First-principles data

NaBaTi5OsO14 (space group R3m) by r²SCAN+U → net magnetization 0.00 μB per atom
Hf8CrB18 (space group R-3m) by r²SCAN → net magnetization 0.09 μB per atom
cubic cadmium osmate (space group #227) by HSE06 → formation energy -1.05 eV per atom
tetragonal ZnNiRuO4 (space group #91) by r²SCAN+U → density 6.43 g cm⁻³, E_hull (compound itself excluded from the hull) 19 meV atom⁻¹
rhombohedral ZnMo2O7 (space group #148) by r²SCAN → bulk modulus 19 GPa
UTi (space group Pmma), (011) surface by PBEsol → specific surface energy 2.48 J m-2
MgBe6C2N2 (space group P-4m2) by HSE06 → calculated band-gap energy 2.90 eV
rhombohedral Ti7Ru4Os5Sb4 (space group #160) by r²SCAN → calculated E_g (direct) 0.46 eV
(213)-oriented tetragonal Heusler Rh2FeSb surface by r²SCAN → work function 4.26 eV
orthorhombic Fe4Ni2Pt (space group #65) by r²SCAN → formation energy -0.16 eV per atom
hexagonal strontium disilicide (space group #186) by diffusion Monte Carlo on cohesion (with LDA's fixed nodes, against r²SCAN+rVV10) → DMC correction to the cohesive energy -0.28 eV per atom
rhombohedral Y3B (space group #166) by r²SCAN → density 4.63 g cm⁻³, E_hull (compound itself excluded from the hull) 61 meV atom⁻¹, E_coh 4.81 eV per atom, N(E_F) 0.60 per eV per atom
cubic Sc2TiMn (space group #225) by r²SCAN → density 3.93 g cm⁻³, E_coh 3.99 eV per atom, N(E_F) 1.643 per eV per atom
Mn2VSbTe2 (space group Cmcm) by r²SCAN+rVV10 → calculated band-gap energy 0.00 eV
hexagonal NbMn4Rh3 (space group #187) by r²SCAN → formation energy -0.26 eV per atom
orthorhombic NiCoSe4 (space group #29) by r²SCAN → maximum atomic magnetic moment μ_max 1.21 Bohr magnetons, μ_0M_s 0.11 T, Fermi-level spin polarization magnitude 100 %, energy gain of the FM state over the most stable alternative spin configuration -43 meV per magnetic atom